| Formula | Space group | System | Theory | Result |
|---|---|---|---|---|
| HfZrMo2 | #225 | at the lattice parameters of HfTaMo2 | r²SCAN | mean distance to the nearest neighbour 2.822 Å; mean distance from the Zr site to its 8 nearest neighbours 2.822 Å |
| Sr2CaSnTe2Se2 | #10 | +2.4% [001]/[010] shear strain | r²SCAN | mean distance to the nearest neighbour 3.140 Å; shortest distance from Sn to its first shell of neighbours 3.135 Å; longest distance from Sn to its first shell of neighbours 3.184 Å |
| MgVAsO2F8 | #8 | at the lattice parameters of MgNbVO2F8 | r2SCAN+D3(BJ) | mean distance to the nearest neighbour 1.747 Å |
| LaYSn2 | #123 | at the lattice parameters of LaYAl2 | r²SCAN | mean distance to the nearest neighbour 3.167 Å; mean distance from the Sn site to its 13 nearest neighbours 3.380 Å |
| La2Sc3In2N7 | #160 | at the lattice parameters of Y2Sc3In2N7 | r²SCAN | mean distance to the nearest neighbour 2.298 Å; mean distance from the La site to its 6 nearest neighbours 2.472 Å |
| InSn2 | #58 | at the lattice parameters of AuSn2 | GGA-PBEsol | mean distance to the nearest neighbour 2.714 Å; mean distance from the In site to its 6 nearest neighbours 2.760 Å |
| LiTaIrGa | F-43m | on the lattice of LiTaIrAl | r²SCAN | mean distance to the nearest neighbour 2.654 Å; mean distance from the Ga site to its 8 nearest neighbours 2.654 Å |
| LiCuGa2Se4 | #82 | uniaxial [110] strain of +1.5%, laterally clamped | r²SCAN | mean distance to the nearest neighbour 2.439 Å; shortest distance from Ga to its first shell of neighbours 2.424 Å; longest distance from Ga to its first shell of neighbours 2.441 Å |
| Ta4Au | #87 | biaxially strained by +2% in the (110) plane, cell otherwise fixed | r²SCAN | mean distance to the nearest neighbour 2.859 Å; shortest distance from Au to its first shell of neighbours 2.924 Å; longest distance from Au to its first shell of neighbours 3.561 Å |
| Al2B3N5 | #160 | biaxially strained by -2.25% in the (0001) plane, cell otherwise fixed | r²SCAN | mean distance to the nearest neighbour 1.607 Å; shortest distance from B to its first shell of neighbours 1.514 Å; longest distance from B to its first shell of neighbours 1.661 Å |
| tetragonal rutile tin(IV) oxide | - | +3% [100]/[001] shear strain | r²SCAN | mean distance to the nearest neighbour 2.058 Å; shortest distance from Sn to its first shell of neighbours 2.058 Å; longest distance from Sn to its first shell of neighbours 2.082 Å |
| ScGaN2 | #160 | at the lattice parameters of ScAlN2 | r²SCAN | mean distance to the nearest neighbour 1.973 Å; mean distance from the Ga site to its 4 nearest neighbours 1.963 Å |
| Ga3AlN3Sb | #8 | biaxially strained by +2.4% in the (001) plane, cell otherwise fixed | r²SCAN | mean distance to the nearest neighbour 2.057 Å; shortest distance from Sb to its first shell of neighbours 2.488 Å; longest distance from Sb to its first shell of neighbours 2.526 Å |
| PNO | Cc | +3% biaxial strain in the (001) plane, other dimensions held | r²SCAN | mean distance to the nearest neighbour 1.570 Å; shortest distance from N to its first shell of neighbours 1.554 Å; longest distance from N to its first shell of neighbours 1.556 Å |
| yttrium oxytelluride (Y2O2Te) | #139 | at the lattice parameters of La2O2Te | r²SCAN | mean distance to the nearest neighbour 2.585 Å; mean distance from the Y site to its 4 nearest neighbours 2.309 Å |
| K2Li2TiSe4 | #21 | +1.5% [100]/[001] shear strain | r²SCAN | mean distance to the nearest neighbour 2.668 Å; shortest distance from K to its first shell of neighbours 3.491 Å; longest distance from K to its first shell of neighbours 3.981 Å |
| BaCu2In | R-3m | on the lattice of BaPt2In | r²SCAN | mean distance to the nearest neighbour 2.805 Å; mean distance from the Cu site to its 10 nearest neighbours 3.039 Å |
| hafnium monosulfide (HfS) | #194 | at the lattice parameters of TiS | r²SCAN | mean distance to the nearest neighbour 2.476 Å; mean distance from the Hf site to its 6 nearest neighbours 2.476 Å |
| MgCd3S3Te | #31 | at the lattice parameters of MgHg3S3Te | HSE | mean distance to the nearest neighbour 2.546 Å; mean distance from the Cd site to its 4 nearest neighbours 2.633 Å |
| ScZnAlO4 | #74 | at the lattice parameters of ScZnGaO4 | r²SCAN | mean distance to the nearest neighbour 1.979 Å; mean distance from the Al site to its 6 nearest neighbours 1.970 Å |
| Sc3S2 | R-3m | +4.5% shear strain between [11-20] and [0001] | r²SCAN | mean distance to the nearest neighbour 2.552 Å; shortest distance from S to its first shell of neighbours 2.552 Å; longest distance from S to its first shell of neighbours 2.631 Å |
| InGa3P3As | #38 | uniaxial [001] strain of +1%, laterally clamped | HSE | mean distance to the nearest neighbour 2.405 Å; shortest distance from As to its first shell of neighbours 2.478 Å; longest distance from As to its first shell of neighbours 2.494 Å |
| Sn3PbSi2 | #44 | at the lattice parameters of Sn3GeSi2 | r²SCAN | mean distance to the nearest neighbour 2.588 Å; mean distance from the Pb site to its 4 nearest neighbours 2.676 Å |
| Sc2InAlN4 | #10 | uniaxial [100] strain of +3.6%, laterally clamped | r²SCAN | mean distance to the nearest neighbour 2.220 Å; shortest distance from In to its first shell of neighbours 2.273 Å; longest distance from In to its first shell of neighbours 2.308 Å |
| Be3Hg2ZnSe6 | #156 | at the lattice parameters of Be3Hg2ZnS6 | r²SCAN | mean distance to the nearest neighbour 2.227 Å; mean distance from the Se site to its first shell of neighbours 2.288 Å |
| Au5Sn | R32 | +1.5% uniaxial strain along [0001], other dimensions held | r²SCAN | mean distance to the nearest neighbour 2.939 Å; shortest distance from Sn to its first shell of neighbours 2.962 Å; longest distance from Sn to its first shell of neighbours 3.000 Å |
| InGa3P3Sb | #156 | biaxially strained by +1.6% in the (11-20) plane, cell otherwise fixed | r²SCAN | mean distance to the nearest neighbour 2.453 Å; shortest distance from Ga to its first shell of neighbours 2.375 Å; longest distance from Ga to its first shell of neighbours 2.698 Å |
| Zr3Sc3Ru2Pd4 | #139 | biaxially strained by +1.6% in the (110) plane, cell otherwise fixed | r²SCAN | mean distance to the nearest neighbour 2.858 Å; shortest distance from Sc to its first shell of neighbours 2.843 Å; longest distance from Sc to its first shell of neighbours 3.463 Å |
| Ba3Lu4O9 | #146 | +2.25% [1-100]/[0001] shear strain | r²SCAN | mean distance to the nearest neighbour 2.264 Å; shortest distance from O to its first shell of neighbours 2.151 Å; longest distance from O to its first shell of neighbours 2.377 Å |
| SnSi7 | P3m1 | -2.4% uniaxial strain along [1-100], other dimensions held | r²SCAN | mean distance to the nearest neighbour 2.368 Å; shortest distance from Si to its first shell of neighbours 2.339 Å; longest distance from Si to its first shell of neighbours 2.583 Å |
| Sr2Ca2Bi2S | #139 | uniaxial [001] strain of -4.5%, laterally clamped | HSE | mean distance to the nearest neighbour 2.878 Å; shortest distance from Bi to its first shell of neighbours 3.240 Å; longest distance from Bi to its first shell of neighbours 3.771 Å |
| rock-salt tin(II) selenide | - | uniaxial [111] strain of -4.5%, laterally clamped | GGA-PBEsol | mean distance to the nearest neighbour 2.926 Å; shortest distance from Se to its first shell of neighbours 2.926 Å; longest distance from Se to its first shell of neighbours 2.926 Å |